- Fe (110)/BiOCl (001) (matlockite structure): r²SCAN+rVV10 with HSE06 band edges electron barrier -0.152 eV
- Fm-3m Al(111) on R-3 MgPSe3(0001), fit 2: r²SCAN+rVV10 with HSE06 band edges (remark: this method failed a lab check: a barrier's change between two metals on one substrate) electron barrier 1.68 eV, hole barrier 1.32 eV
- cubic HfN (100)/tetragonal BaTiO₃ (100): r²SCAN+rVV10 with HSE06 band edges (remark: this method failed a lab check: a barrier's change between two metals on one substrate) electron barrier -0.00657 eV, hole barrier 3.29 eV
- hexagonal C (0001)/rhombohedral RhF₃ (0001): r²SCAN+rVV10 with HSE06 band edges (remark: this method failed a lab check: a barrier's change between two metals on one substrate) electron barrier 1.79 eV, hole barrier 1.41 eV
- interface between YSi and Ge (110): r²SCAN with HSE06 band edges electron barrier 0.436 eV, hole barrier 0.217 eV
- Fm-3m TiN(100) on Cmc21 BaZnF4(010): r²SCAN+rVV10 with HSE06 band edges (remark: this method failed a lab check: a barrier's change between two metals on one substrate) electron barrier 0.364 eV, hole barrier 6.80 eV
- 1L WS₂ on a 1T-TaS₂ electrode: r²SCAN+rVV10 with HSE06 band edges (remark: this method failed a lab check: a barrier's change between two contacts, against spectra) electron barrier 1.40 eV, hole barrier 0.665 eV
- interface between Sb and Cd₂SeTe (110): r²SCAN with HSE06 band edges (remark: this method failed a lab check: a barrier's change between two contacts on one III–V crystal; this method failed a lab check: a barrier's change between two nitrides or other such compounds on Si or Ge) electron barrier 0.119 eV, hole barrier 0.978 eV
- orthorhombic Ni₂Ge (001)/tetragonal Ba₃SiO₅ (112): r²SCAN+rVV10 with HSE06 band edges (remark: this method failed a lab check: a barrier's change between two metals on one substrate) electron barrier 3.76 eV, hole barrier 1.18 eV
- Pt (001)/ZrO₂ (001) (tetragonal zirconia structure): r²SCAN+rVV10 with HSE06 band edges electron barrier 2.00 eV
- monoclinic Ta₂Se₃ (10-1)/trigonal Pr₂O₂Se (0001): r²SCAN+rVV10 with HSE06 band edges (remark: this method failed a lab check: a barrier's change between two metals on one substrate; 4f levels left out) electron barrier 1.22 eV, hole barrier 1.78 eV
- Tl on Cd2SeTe(110): r²SCAN with HSE06 band edges (remark: this method failed a lab check: a barrier's change between two contacts on one III–V crystal; this method failed a lab check: a barrier's change between two nitrides or other such compounds on Si or Ge) electron barrier -0.0186 eV, hole barrier 1.12 eV
- hexagonal Mg (10-10)/cubic Dy₂O₃ (110): r²SCAN+rVV10 with HSE06 band edges (remark: this method failed a lab check: a barrier's change between two metals on one substrate; 4f levels left out) electron barrier 1.05 eV, hole barrier 4.44 eV
- cubic MgPd (110)/monoclinic Sc₂Si₂O₇ (110): r²SCAN+rVV10 with HSE06 band edges (remark: this method failed a lab check: a barrier's change between two metals on one substrate) electron barrier 1.37 eV, hole barrier 5.01 eV
- cubic ScAl₃ (110)/tetragonal SnO₂ (100): r²SCAN+rVV10 with HSE06 band edges (remark: this method failed a lab check: a barrier's change between two metals on one substrate) electron barrier -0.469 eV, hole barrier 3.32 eV
- cubic MgAu (110)/tetragonal InPS₄ (100): r²SCAN+rVV10 with HSE06 band edges (remark: this method failed a lab check: a barrier's change between two metals on one substrate) electron barrier 1.67 eV, hole barrier 1.80 eV
- Fe (110)/CaO (001) (rock salt structure): r²SCAN+rVV10 with HSE06 band edges electron barrier 1.86 eV
- Ni (001)/BaSO₄ (001) (baryte structure): r²SCAN+rVV10 with HSE06 band edges electron barrier 3.86 eV
- interface between CoSi₂ and ZnS (110): r²SCAN with HSE06 band edges (remark: this method failed a lab check: a barrier's change between two contacts on one III–V crystal; this method failed a lab check: a barrier's change between two nitrides or other such compounds on Si or Ge) electron barrier 1.52 eV, hole barrier 1.84 eV
- orthorhombic LaRh (010)/cubic SrTiO₃ (100): r²SCAN+rVV10 with HSE06 band edges (remark: this method failed a lab check: a barrier's change between two metals on one substrate) electron barrier 0.156 eV, hole barrier 3.18 eV
- GaN covered by a-Sc₀.₇Si₀.₃O₁.₆₅: r²SCAN with hybrid band edges (remark: a learned potential made the glass; this method failed a lab check: barrier for electrons) electron barrier 2.76 eV
- Pm-3m Ti3AlC(100) on Fm-3m MgO(100): r²SCAN+rVV10 with HSE06 band edges (remark: this method failed a lab check: a barrier's change between two metals on one substrate) electron barrier 2.19 eV, hole barrier 4.51 eV
- hexagonal NbB₂ (10-11)/SiC (110) (F-43m): r²SCAN+rVV10 with HSE06 band edges (remark: this method failed a lab check: a barrier's change between two metals on one substrate) electron barrier 1.01 eV, hole barrier 1.21 eV
- cubic Mo₃Ga (110)/monoclinic MgWO₄ (010): r²SCAN+rVV10 with HSE06 band edges (remark: this method failed a lab check: a barrier's change between two metals on one substrate) electron barrier 0.448 eV, hole barrier 4.37 eV